Calculated properties

Q: What does DFT-LDA give for Al₂MoVN₄ (P3m1) (remark: doubtful: it includes the strain energy of another functional's geometry)?
A: The E_f is -1.2 eV per atom.

Task: estimate the r²SCAN+rVV10 result for SrCaSn4Se6 (C2/m) (remark: doubtful: it includes the strain energy of another functional's geometry).
Answer: E_f -1.1 eV per atom

Task: estimate the DFT (PBEsol) result for Cs₂Li₄BiSb (Pmm2).
Answer: E_f -0.6 eV per atom

Task: estimate the HSE06 hybrid DFT result for Y₃CuGa₂Al₃ (P6̄2m).
Answer: E_f -0.7 eV per atom

Task: estimate the HSE06 hybrid DFT result for SnCSi (P-3m1).
Answer: E_f 0.5 eV per atom

Q: What does optPBE-vdW give for Cu2Co (P-3m1)?
A: The E_f is 0.2 eV per atom.

Q: What does PET-OMat-S (machine-learned potential) give for LaRhGe (P4/nmm)?
A: The E_f is -0.9 eV per atom.

Q: What does LAK give for Na₂InScS₄ (P3̄m1)?
A: The E_f is -1.6 eV per atom.

Task: estimate the DFT (PBEsol) result for Sc₅Co₄Pt (P4/mmm).
Answer: E_f -0.5 eV per atom

Task: estimate the SevenNet-0 (machine-learned potential) result for NaGaSSe (I212121).
Answer: E_f -0.9 eV per atom

Task: estimate the HSE06 hybrid DFT result for CaMg₂Au₂ (I4/mmm).
Answer: E_f -0.6 eV per atom

Q: What does OFR2 give for ordered Sc₀.₇₅Al₀.₂₅N (Cmmm)?
A: The E_f is -1.9 eV per atom.

Task: estimate the SCAN+rVV10 result for CoSn₂ (I4/mcm).
Answer: E_f 0.0 eV per atom

Task: estimate the SevenNet-0 (machine-learned potential) result for Li₃AgCl₄ (I4̄2m).
Answer: E_f -1.5 eV per atom

Task: estimate the DFT (PBEsol) result for SrMg₂PtGa (I4mm).
Answer: E_f -0.5 eV per atom

Q: What does DFT (PBEsol) give for MgAg₂SnSe₄ (P4̄2m)?
A: The E_f is -0.4 eV per atom.

Task: estimate the r2SCAN meta-GGA result for K4GaI5 (I4).
Answer: E_f -1.5 eV per atom

Task: estimate the DFT (PBEsol) result for CaAg₂Se₂ (P3̄m1).
Answer: E_f -0.8 eV per atom

Task: estimate the DFT (PBEsol) result for ScGaAu₂O₆ (P2/m).
Answer: E_f -1.4 eV per atom

Q: What does GAM give for SnGe₄Se₆ (C2/m)?
A: The E_f is -0.1 eV per atom.

Q: What does HSE06 hybrid DFT give for Y3AlN (Pm-3m)?
A: The E_f is -1.0 eV per atom.

Task: estimate the r2SCAN meta-GGA result for HfPt2 (I4/mmm).
Answer: E_f -1.1 eV per atom

Q: What does r2SCAN meta-GGA give for MgZnCdSe₃ (P1)?
A: The E_f is -1.0 eV per atom.

Q: What does DFT (PBEsol) give for AuSnSb₂ (Cmmm)?
A: The E_f is -0.1 eV per atom.